Simulation summary

At the r²SCAN level, CrMnN₂ (I4̄2d) shows a reflectance (450 nm) of 47 %, a reflectance (550 nm) of 50 %, a reflectance (633 nm) of 47 % and a reflectance (650 nm) of 46 %.